* the gas-phase reaction HfCp2Cl2 + HF → HfCp2FCl + HCl: r²SCAN-D4//PBE0-D3(BJ) reaction enthalpy at 298 K -18.9 kJ/mol
* Ni vacancy (V_Ni) in amorphous Ni55W45, mean of the per-site values: PBEsol on r²SCAN geometries (remark: not checked against measurements; a learned potential made the glass; sites were chosen for an easy hop of the host's atom) barrier for a neighbouring Ni atom to hop in 0.79 eV
* abstraction SiCl4(g) + CH3(g) → SiCl3(g) + CH3Cl(g): transition-state theory with Eckart tunneling on ωB97M-V//ωB97X-D3(BJ) log10 of the rate constant in cm³ molecule⁻¹ s⁻¹ (100 °C, high-pressure limit) -30.7, log10 of the rate constant in cm³ molecule⁻¹ s⁻¹ (200 °C, high-pressure limit) -26.7, log10 of the rate constant in cm³ molecule⁻¹ s⁻¹ (300 °C, high-pressure limit) -24.2, log10 of the rate constant in cm³ molecule⁻¹ s⁻¹ (400 °C, high-pressure limit) -22.4
* 4H-SiC, vacancy-fluorine pair (V_C–F_C), polytype 4H, defect charge +3, local symmetry C1: PBEsol at r²SCAN's lattice bond length F-Si (the shortest at the defect) 1.887 Å
* bare Pt(111), reaction MoCp2H2 → C10H11Mo* + H* (by C-H scission; MoCp2H2 = bis(cyclopentadienyl)dihydridomolybdenum), 1.07 nm² cell, gas at 10 Pa: transition-state theory on optB88-vdW//r²SCAN+rVV10 (remark: r2SCAN+rVV10 missed its lab check on sticking probabilities; assumes that the H is carried off; its electronic state is in doubt; the adsorbed molecule has a nearly broken bond; with estimated vibrations) log10 of the net rate per site in s⁻¹, ignoring competing reactions (150 °C) 4.2, log10 of the net rate per site in s⁻¹, ignoring competing reactions (250 °C) 4.2, log10 of the net rate per site in s⁻¹, ignoring competing reactions (350 °C) 4.1, log10 of the net rate per site in s⁻¹, ignoring competing reactions (450 °C) 4.1
* SiO2/GaN(1-100) interface with a nearby nitrogen vacancy, 0.5 Å into the GaN from interface 1, total charge +1, reaction: the N vacancy + H2 → 2 H on its cations: HSE06 + transition-state theory with a kT/h prefactor (remark: one path at one site in one model; may include a change elsewhere in the stack; not checked against measurements) log10 of the zero-point-corrected reverse rate per second (at 125 °C) -7.2, log10 of the zero-point-corrected reverse rate per second (at 400 °C) 1.3
* initially bare TiN(111), ending in Ti, after replacing 6.5 N per nm² by 3 Cl each, 0.93 nm² cell: RPBE//r²SCAN+rVV10 (remark: a rebuilt layer, which a real surface needn't reach; its electronic state is in doubt; r2SCAN+rVV10's magnetism here may be an artefact; the slab may be too thin) work function 4.72 eV, change in work function from the unmodified surface 0.37 eV
* β-Si3N4, hydrogen-boron pair (H_i–B_Si), most stable configuration of each charge state: DFT-HSE06 (remark: not checked against measurements) relaxation volume (charge 0) -1.5 Å³, slope of the formation energy with tensile biaxial strain in the (001) plane (charge 0) -65 meV/%, slope of the formation energy with tensile strain under uniaxial stress along [100] (charge 0, minimum over orientations) -59 meV/%, slope of the formation energy with tensile strain under uniaxial stress along [100] (charge 0, maximum over orientations) 46 meV/%
* Al/Rh-terminated RhAl(110) with adsorbed Al(C2H5)Cl2: detailed balance with unit sticking on r²SCAN+rVV10//rev-vdW-DF2 (remark: the same calculation in rev-vdW-DF2 missed its lab check on binding energies) log10 of the desorption rate constant in s⁻¹ (200 °C) -5.6, log10 of the desorption rate constant in s⁻¹ (300 °C) -1.6, log10 of the desorption rate constant in s⁻¹ (400 °C) 1.1
* free-standing (101) slab of polar orthorhombic (Pca21) HfO2 with 8 cation layers, polar axis along c, 3 NH3 adsorbed on each surface per 36 Å² cell: LDA on r²SCAN+rVV10 geometries (remark: not checked against measurements; it may have no barrier to the lower form; some molecules are loosely bound and turn easily; sensitive to the arrangement of H; only metastable) vacuum level at the polarization's positive face minus that at its negative face -2.29 eV
* step in which adsorbed MoO(OH)I2 and adsorbed H react to give adsorbed MoOI2 and adsorbed H2O on Mo(321): RPBE//rev-vdW-DF2 (remark: this method puts whole depositions too far uphill; a bond is so stretched that an adsorbate may be little more than its pieces) reaction energy (each species adsorbed separately) 0.92 eV
* bilayer of H-WSTe (S-W-Te from the bottom) on WSe2 midway between AbA BaB and AbA CbC stacking, stacking notation starts at the bottom, capitals mark anions, common in-plane lattice imposed on the layers: HSE06-D3(BJ) on r²SCAN+rVV10 geometries (remark: not checked against measurements; sensitive to the layer spacing, which this method didn't relax) energy relative to AbA BaB stacking 31.08 meV per unit cell
* amorphous In-Ga-Zn oxide (In:Ga:Zn = 1:3:2), H atom (neighbours Ga at 1.58 Å (which has 4 O), Zn at 2.09 Å (4 O); nearest O at 2.66 and 2.70 Å) at an O vacancy holding one H (charge 0; as H on metal; the missing O was bonded to 1 Ga and 3 Zn; nearest metals Zn at 1.4 Å, Ga at 1.8 Å, Ga at 3.2 Å, Zn at 3.4 Å and Ga at 3.6 Å): DFT-r2SCAN (remark: not checked against measurements; a learned potential made the glass; this form is never the stable one in HSE06) isotropic ¹H hyperfine coupling 1.5 MHz, principal ¹H hyperfine value (smallest in size) 0.6 MHz, principal ¹H hyperfine value (middle in size) 0.7 MHz, principal ¹H hyperfine value (largest in size) 3.2 MHz
* Ti-substituted Pca2₁ Hf0.5Zr0.5O2, 12.5% of cation sites, no applied stress, random alloy modelled by one Hf14Zr14Ti4O64 SQS, single-domain, axis convention: 1 the longest axis, 3 parallel to P on the fluorite-referenced branch: DFT-HSE06 (remark: not checked against measurements; functionals disagree widely) piezoelectric constant d33,f of a clamped film (along c) -9.17 pm/V
* In-Ga-Zn oxide (amorphous, 2:1:3 metal atomic ratio), O atom (bonded to 1 In and 3 Zn; 3.01 Å from the defect) at interstitial H (charge -1; as a hydroxyl; nearest metals Zn at 2.5 Å, Zn at 2.6 Å, In at 2.7 Å, In at 2.9 Å and Zn at 2.9 Å): DFT-r2SCAN (remark: not checked against measurements; a learned potential made the glass; it may ionize in a larger cell; metals trap two of the electrons, and in HSE06 such forms are almost never as stable as charge +1; without the cell's charged background, about 0.2 eV higher per unit of positive charge; with the core hole its sign may differ) initial-state O 1s binding-energy shift (relative to its element's mean in the defect-free film) 0.31 eV, initial-state O 1s binding-energy shift (relative to the same atom without the defect) 0.13 eV
* YF3(010), reaction Y* + 3 F* + HNMe2(g) → Y vacancy + YF2(NMe2)(g) + HF(g) at a top Y atom (originally bonded to 8 F), 1.66 nm² slab cell: ωB97M-V//r²SCAN+rVV10 (remark: r2SCAN+rVV10 missed its lab check on which materials etch) overall reaction energy per atom removed 8.07 eV